DFT results

## tetragonal titanium monotelluride (P4/nmm), point defect N_i⁰, Te-rich limit, 32-atom supercell
r2SCAN+D3(BJ) results
formation energy E_f: -1.32 eV

## cubic Cu4MgPt (F-43m), point defect V_Cu⁰, 24-atom simulation cell, with respect to the elemental phases
HSE06 results
remark: doubtful: it includes the strain energy of another functional's geometry
formation energy E_f: 0.51 eV

## triclinic C4HfNb5 (P-1), point defect V_C⁰ (next to 2 Hf and 4 Nb), 30-atom simulation cell, with respect to the elemental phases
HSE06 results
remark: doubtful: it includes the strain energy of another functional's geometry
formation energy E_f: 1.93 eV

## trigonal CHfNNb (P3m1), point defect V_Hf⁰ (next to 6 N), 32-atom simulation cell, with respect to the elemental phases
LAK results
remark: doubtful: it includes the strain energy of another functional's geometry
formation energy E_f: 2.97 eV

## La2CuZn4Al3 (P-4m2), neutral Al-on-La antisite, 30-atom cell, from the pure elements
r2SCAN+SOC results
remark: doubtful: it includes the strain energy of another functional's geometry
formation energy E_f: 3.52 eV

## Ba3In3Ga2 (P63/mmc), neutral Ga vacancy, 32-atom cell, from the pure elements
PBEsol results
formation energy E_f: 1.07 eV

## monoclinic yttrium monocarbide (C2/m), point defect V_Y⁰ (5-fold site), C-rich limit, 24-atom supercell
HSE06 results
remark: doubtful: it includes the strain energy of another functional's geometry
formation energy E_f: 3.01 eV

## monoclinic Cd5HgSe4Te2 (Cm), point defect Se_Te⁰ (next to 4 Cd), 36-atom simulation cell, with respect to the elemental phases
r2SCAN+SOC results
remark: doubtful: it includes the strain energy of another functional's geometry
formation energy E_f: -0.45 eV

## trigonal ordered CdSe0.5Te0.5 (P3m1), point defect H_i⁰, 36-atom simulation cell, with respect to the elemental phases
HSE06 results
remark: doubtful: it includes the strain energy of another functional's geometry
formation energy E_f: 1.97 eV

## monoclinic ordered Ga0.75Al0.25As (P21), point defect Ga_As⁰ (site 4 of 4), 64-atom simulation cell, with respect to the elemental phases
r2SCAN+D4 results
remark: doubtful: it includes the strain energy of another functional's geometry
formation energy E_f: 1.57 eV

## tetragonal CuGa2V (P4/mmm), neutral vanadium-on-gallium antisite defect, 32-atom simulation cell, with respect to the elemental phases
r²SCAN results
formation energy E_f: 0.51 eV

## trigonal C2Ga2Mo3V (P3m1), point defect Vac_C⁰ (next to 6 Mo), 32-atom simulation cell, with respect to the elemental phases
optB88-vdW results
remark: doubtful: it includes the strain energy of another functional's geometry
formation energy E_f: -0.05 eV